When Ag3NbSe4 (P-43m) is calculated with r2SCAN and r2SCAN+rVV10 (remark: signs depend on the cell's orientation), the electronic contribution to the Pockels coefficient r41 is 0.52 pm/V.
We ran r2SCAN on CuAl5S8 thiospinel (remark: signs depend on the cell's orientation) and found that its electronic contribution to the Pockels coefficient r41 is -0.64 pm/V.
When Ta3Sb(PO4)6 (R3) is calculated with r2SCAN (remark: signs depend on the cell's orientation), the electronic contribution to the Pockels coefficient r33 is -0.70 pm/V, the electronic contribution to the Pockels coefficient r41 is 0.00 pm/V, the electronic contribution to the Pockels coefficient r51 is 0.36 pm/V, the electronic contribution to the Pockels coefficient r22 is 0.61 pm/V, the electronic contribution to the Pockels coefficient r13 is 0.35 pm/V and the electronic contribution to the Pockels coefficient r11 is 0.18 pm/V.
When Cu2ZnZrS4 (I-42m) is calculated with r2SCAN (remark: signs depend on the cell's orientation), the electronic contribution to the Pockels coefficient r41 is -2.27 pm/V and the electronic contribution to the Pockels coefficient r63 is -2.44 pm/V.